[Boltzmann equation in PET-MAD, on a structure that the potential relaxed and DFT didn't] VO(PO4) (space group P4/n), temperature: 300: directionally averaged lattice contribution to the thermal conductivity at 300 K (MLFF + BTE) = 8.04 W/m-K, MLIP-BTE lattice thermal conductivity κ_L in the best-conducting direction at 300 K = 10.80 W/m-K, phonon thermal conductivity κ_ph in the direction where it is lowest, from the Boltzmann equation with an ML potential at 300 K = 2.52 W/m-K, MLIP-based Boltzmann-transport lattice thermal conductivity anisotropy (highest/lowest direction) at 300 K = 4.28, average lattice thermal conductivity without isotope scattering at 300 K from the Boltzmann transport equation with a machine-learned interatomic potential = 8.05 W/m-K, average phonon linewidth-to-frequency ratio at 300 K from the Boltzmann transport equation with a machine-learned interatomic potential = 1.74 %
[vdW-DF-cx] ThTeSe2 (space group Pm): magnetization M = 0.00 Bohr magnetons per atom
[r2SCAN] GeSi3C4 (space group I-42m, #121): ρ = 3.97 g/cm3, formation energy with respect to competing phases = 94 meV per atom, cohesive energy of the solid = 6.17 eV per atom
[r²SCAN+rVV10] LiY4Mg3 (space group Pmmm, #47): ρ = 3.32 g/cm3, formation energy with respect to competing phases = 38 meV per atom, cohesive energy of the solid = 3.11 eV per atom, density of states at the Fermi energy = 1.27 per eV per atom